DFT results

Fr2NaAsBr6 in Fm-3m, neutral Fr vacancy, 40-atom cell, from the pure elements
functional: DFT (LDA)
remark: doubtful: it includes the strain energy of another functional's geometry
defect formation energy: 4.96 eV